First-principles data

crystal, system, method, remark, segregation-induced change in GB specific resistance [fΩ m²], resistance–area product (RA) [fΩ m²], average electron reflection coefficient [%], area-normalized Landauer conductance [×10¹⁵ S/m²]
Ni at the Σ3 (111)[1-10] STGB in bcc Mo, "substituting for Mo, 2.91 solute atoms per nm²", LAK + Landauer transport, the same calculation in r2SCAN missed its lab check on pure metals' clean boundaries, 0.037, 0.841, 49.5, 0.5882
Ta segregated at the fcc Cu Σ5 (310)[001] symmetric tilt GB, "substituting for Cu, 4.95 solute atoms per nm²", LAK + Landauer transport, the same calculation in r2SCAN missed its lab check on pure metals' clean boundaries; may not be converged, 0.577, 0.734, 45.6, 0.6208
Ti at the Σ5 (210)[001] symmetric tilt grain boundary in fcc Ir, "substituting for Ir, 6.05 solute atoms per nm²", LAK + Landauer transport, the same calculation in r2SCAN missed its lab check on pure metals' clean boundaries; may not be converged, 0.769, 1.25, 71.7, 0.5719
W on the Al site at the Σ3 (112)[1-10] symmetric tilt grain boundary of CsCl-type NiAl, 2.49 solute atoms per nm², r2SCAN + Landauer transport, this method missed its lab check on pure metals' clean boundaries; may not be converged, 0.526, 0.817, 46.1, 0.5641